Calculated properties

- LiAl<sub>2</sub>PN<sub>4</sub> [I-42m]: r2SCAN formation energy -1.3 eV per atom
- Cs<sub>2</sub>Pt<sub>2</sub>Sn [Immm], (001) surface plane: PBE work function 1.2 eV
- TbCo₂Ge₂(0 0 1) slab [I4/mmm]: PET-MAD, on a structure that it relaxed and DFT didn't adsorption energy of C by a learned potential, which relaxed the structure 3.15 eV, adsorption energy of CH3 by a learned potential, which relaxed the structure 0.30 eV, adsorption energy of C less that of CH3 by a learned potential, which relaxed the structure 2.86 eV
- GaSb, doped with 10^16.1 cm⁻³ Zn, grown at 700 °C with anion share 0.2 and 10^−1 bar of hydrogen, annealed at 400 °C: VASP (PBEsol) (remark: in holes, at the solubility limit) log10 of the doping limit per cm³ 20.61